Computed values

Within DFT-LDA, a two-dimensional (2D) nanosheet of HfSSe (space group P3m1, #156) (1 layer) is found to have a calculated smallest direct gap of 1.545 eV.

The (110) surface of fcc Ca (space group Fm-3m) (7.8 Å film) was studied in GGA-PBEsol, where its DOS within ~0.2 eV of E$_F$ equals 1.285 states/eV per atom.

Within revTPSS, a (100) film of HfO2 (about 9 Å thick) is found to have a CBM depth below vacuum of 1.60 eV.

Ti$_2$TaPd$_3$Ge$_3$ (space group Amm2, #38) was studied in GGA-PBE (remark: doubtful: it includes the strain energy of another functional's geometry), where its ΔH$_f$ equals -0.57 eV per atom.

Within GGA-PBE, the (100) surface of PtGe2 (space group Pnnm) (14.4 Å film) is found to have a work function of 4.76 eV.

A neutral Te-on-Se antisite defect (site 2 of 3) in Mo$_4$SSe$_3$Te$_4$ (space group P3m1, #156) (48-atom cell) was studied in r²SCAN+rVV10, where its mean outward relaxation of the nearest neighbours around the defect equals 0.061 angstrom and its maximum host-atom displacement equals 0.068 angstrom.

CaCu$_2$O$_3$ (space group Pmmn, #59) was studied in optB88-vdW, where its calculated bandgap equals 0.00 eV.

Neutral interstitial Li in SnO$_2$ (space group I4/m, #87) (36-atom cell, O-rich) was studied in RPBE (remark: doubtful: it includes the strain energy of another functional's geometry), where its ΔE$_f$ equals -1.89 eV.